Calculated properties

compound	space group	case	theory	remark	substitution energy [eV]
Rb3MgH5	I4/mcm	K substituting for Rb (8-fold site), 1 in 12	r²SCAN	-	0.0
BaInSnH (barium indium tin hydride)	#156	Pb substituting for In (Pb_In), 1 in every 9 substituted	optB88-vdW	doubtful: it includes the strain energy of another functional's geometry	0.9
Ag-Zn-Bi compound AgZnBi	#12	Sb substituting for Zn (Sb_Zn), 1 in every 8 substituted	r²SCAN	-	0.7
fergusonite YNbO₄	-	Bi substituting for Nb (Bi_Nb), 1 in every 4 substituted	SevenNet-0+D3(BJ) (machine-learned potential)	-	6.5
Be12Au	I4/mmm	Ag substituting for Au, 1 in 4	r²SCAN+D3(BJ)	-	0.5
Sr-Ni-Cu-Zn compound SrNiCuZn	#160	Al substituting for Zn (Al_Zn), 1 in every 8 substituted	MACE-MPA-0 (machine-learned potential)	-	-0.5
In6GaN7	R-3	Y substituting for In, 1 in 12	PET-OMAD-S+D3(BJ) (machine-learned potential)	-	-4.2
AuSe₆Br₂	#2	Te substituting for Br (Te_Br), 1 in every 6 substituted	r²SCAN	doubtful: it includes the strain energy of another functional's geometry	0.7
cubic BAs	-	Hg substituting for B (Hg_B), 1 in every 16 substituted	r²SCAN	doubtful	3.6
Rh-Pt-Al compound Rh₂PtAl	#119	Ge substituting for Al (Ge_Al), 1 in every 8 substituted	PET-OMAD-S (machine-learned potential)	-	1.1
AgZn2GaSe4	Pm	Pb substituting for Ga, 1 in 4	r²SCAN+rVV10	doubtful: it includes the strain energy of another functional's geometry	1.0
LaLuCu₂O₂Se₂	#99	Sb substituting for Se (Sb_Se) (site 2 of 2), 1 in every 8 substituted	HSE06	doubtful: it includes the strain energy of another functional's geometry	2.4
HfZrBiSb (hafnium zirconium bismuth antimonide)	#164	Ge substituting for Sb (Ge_Sb) (next to 6 Zr), 1 in every 8 substituted	r²SCAN+SOC	doubtful: it includes the strain energy of another functional's geometry	-0.7
La5Ru2Au	Fmmm	Co substituting for Ru, 1 in 8	r²SCAN	-	1.0
6R-TaS₂	-	Pb substituting for Ta (Pb_Ta) (site 2 of 2), 1 in every 8 substituted	OFR2	doubtful: it includes the strain energy of another functional's geometry	4.8
Ta₂W₃S₅Se₅	#8	Te substituting for Se (Te_Se) (site 1 of 5), 1 in every 15 substituted	HSE06+D3(BJ)	-	0.9
Mo-Ru-Pt-Al compound Mo₅RuPtAl	#25	Ni substituting for Pt (Ni_Pt), 1 in every 4 substituted	r²SCAN+rVV10	-	0.7
VSe (vanadium selenide)	#63	Hf substituting for vanadium (Hf_V), 1 in every 16 substituted	MACE-MPA-0 (machine-learned potential)	doubtful	-1.5
Pb₃S₂Se	#123	Sn substituting for Pb (Sn_Pb) (next to 5 S and 1 Se), 1 in every 12 substituted	GAM	doubtful: it includes the strain energy of another functional's geometry	0.1
Ba3RuFe2O9	P-3m1	Re substituting for Fe, 1 in 4	r²SCAN	doubtful	-2.4
Ba-Zn-Bi compound Ba₂ZnBi₂	#15	Hg substituting for Zn (Hg_Zn), 1 in every 6 substituted	MS-B86bl	doubtful: it includes the strain energy of another functional's geometry	0.0
Ca2Pt4ZnSn3	C222	Cd substituting for Sn (4-fold site), 1 in 9	SevenNet-0 (machine-learned potential)	doubtful	0.6
ZnCN₂	#5	Se substituting for N (Se_N), 1 in every 16 substituted	r²SCAN	-	2.5
Mg-Sc-Ni-Cu compound MgScNiCu	#216	Cd substituting for Sc (Cd_Sc), 1 in every 8 substituted	r²SCAN+rVV10	-	1.1
Ba₂ScAgO₄ (barium scandium silver oxide)	#123	Ti substituting for Sc (Ti_Sc), 1 in every 4 substituted	HSE06	doubtful: it includes the strain energy of another functional's geometry	1.0
Hf2Ge	I4/mcm	Fe substituting for Ge, 1 in 8	PET-OMat-S (machine-learned potential)	-	2.0
Mg₂LaSi₂ (magnesium lanthanum silicide)	#123	Zn substituting for Si (Zn_Si), 1 in every 16 substituted	LDA	doubtful: it includes the strain energy of another functional's geometry	0.4
BaSrPd₂P₂ (barium strontium palladium phosphide)	#164	S substituting for P (S_P), 1 in every 8 substituted	BEEF-vdW	doubtful: it includes the strain energy of another functional's geometry	-1.1
MoB (molybdenum boride)	#15	Pt substituting for Mo (Pt_Mo), 1 in every 14 substituted	r²SCAN	-	2.1
In4TeS3	Pm	Bi substituting for Te, 1 in 4	PBEsol	-	1.5
Ba-Zn-Al-Sn compound BaZn₂AlSn	#107	Ga substituting for Al (Ga_Al), 1 in every 5 substituted	r²SCAN	-	-0.3
Ti-Co-Cu compound Ti₆Co₅Cu	#71	Pt substituting for Co (Pt_Co) (site 2 of 3), 1 in every 10 substituted	r²SCAN	-	-1.1